Simulation summary

[rev-vdW-DF2] reaction Ni(iPr-amd)2(g) + Al(CH3CH(CH2)CH3)3(g) → NiAl(s) + HiPr-amd(g) + 2 CH3C(CH2)CH3(g) + CH3CHCH2(g) + 2 CH3CCH(g) + CH3CN(g) + HCN(g) + 9/2 H2(g), HiPr-amd: N,N'-diisopropylacetamidine, iPr-amd: N,N'-diisopropylacetamidinate (remark: this method missed its lab check, putting depositions too far uphill): reaction energy (electronic) = 8.29 eV, ΔG at 200 °C with each gas at 1 bar = -0.91 eV, ΔG at 300 °C with each gas at 1 bar = -2.52 eV, ΔG at 400 °C with each gas at 1 bar = -4.13 eV
[rev-vdW-DF2] reaction Sc(acac)3(g) + SiCl4(g) → ScSi(s) + 9/2 C2H2(g) + 6 CO(g) + 4 H2(g) + 4 HCl(g), acac: acetylacetonate (remark: this method missed its lab check, putting depositions too far uphill): reaction energy (electronic) = 27.92 eV, ΔG at 200 °C with each gas at 1 bar = 14.12 eV, ΔG at 300 °C with each gas at 1 bar = 11.68 eV, ΔG at 400 °C with each gas at 1 bar = 9.24 eV
[rev-vdW-DF2] the reaction Co(Me-amd)2(g) → Co(s) + 2 C2H4(g) + 4 HCN(g) + 3 H2(g), Me-amd: N,N'-dimethylacetamidinate (remark: this method missed its lab check, putting depositions too far uphill): reaction energy (electronic) = 6.91 eV, ΔG at 200 °C with each gas at 1 bar = 0.45 eV, ΔG at 300 °C with each gas at 1 bar = -0.66 eV, ΔG at 400 °C with each gas at 1 bar = -1.78 eV
[rev-vdW-DF2] reaction 5 Ti(CH3)Cl3(g) + 18 SiH3N(CH3)2(g) → Ti5Si3(s) + 18 CH3NCH2(g) + 15 SiH3Cl(g) + 11 H2(g) + 5 CH4(g) (remark: this method missed its lab check, putting depositions too far uphill): reaction energy (electronic) = 23.24 eV, ΔG at 200 °C with each gas at 1 bar = 4.35 eV, ΔG at 300 °C with each gas at 1 bar = 1.05 eV, ΔG at 400 °C with each gas at 1 bar = -2.28 eV
[r2SCAN+rVV10//rev-vdW-DF2] net deposition reaction WF6 (g) + 3⁄2 N2H4 (g) -> W (s) + 3⁄2 N2 (g) + 6 HF (g) (remark: this method missed its lab check, putting depositions too far uphill): reaction energy (electronic) = 2.84 eV, ΔG at 200 °C with each gas at 1 bar = -0.87 eV, ΔG at 300 °C with each gas at 1 bar = -1.57 eV, ΔG at 400 °C with each gas at 1 bar = -2.27 eV
[RPBE//rev-vdW-DF2] reaction Pt(CH3)2(cod)(g) + 10 N2H4(g) → Pt(s) + 10 HCN(g) + 9 H2(g) + 10 NH3(g), cod: 1,5-cyclooctadiene (remark: this method missed its lab check, putting depositions too far uphill): reaction energy (electronic) = 0.63 eV, ΔG at 200 °C with each gas at 1 bar = -14.84 eV, ΔG at 300 °C with each gas at 1 bar = -17.43 eV, ΔG at 400 °C with each gas at 1 bar = -20.06 eV
[optB88-vdW//rev-vdW-DF2] reaction Zr(N(CH3)2)4(g) + Si2H6(g) → ZrSi2(s) + 4 CH3NCH2(g) + 5 H2(g) (remark: this method missed its lab check, putting depositions too far uphill): reaction energy (electronic) = 4.41 eV, ΔG at 200 °C with each gas at 1 bar = -0.54 eV, ΔG at 300 °C with each gas at 1 bar = -1.41 eV, ΔG at 400 °C with each gas at 1 bar = -2.28 eV
[RPBE//rev-vdW-DF2] reaction Ru(CH3)Cp(CO)2(g) + 8 CH3CH(CH3)OH(g) → Ru(s) + 8 CH3C(CH3)O(g) + 2 CO(g) + 6 CH4(g) (remark: this method missed its lab check, putting depositions too far uphill): reaction energy (electronic) = -1.09 eV, ΔG at 200 °C with each gas at 1 bar = -7.41 eV, ΔG at 300 °C with each gas at 1 bar = -8.54 eV, ΔG at 400 °C with each gas at 1 bar = -9.66 eV